Compound, System, Functional, Remark, In 3d XPS binding energy shift vs. the mean over In atoms in the defect-free film [eV]
low-density non-crystalline InGaZnO₄ (mass density 5.24 g/cm³), "In atom (with a share of the trapped electrons; neighbours O at 2.11, 2.12, 2.15 and 2.42 Å; nearest metal Zn at 2.73 Å; 1.71 Å from the defect) at an O vacancy (charge 0; the missing O was bonded to 2 In and 2 Zn; nearest metals In at 1.7 Å, Zn at 1.9 Å, In at 2.1 Å, Zn at 2.1 Å and Ga at 3.4 Å)", LAK ΔSCF on r2SCAN geometries, not checked against measurements; a learned potential made the glass, -0.72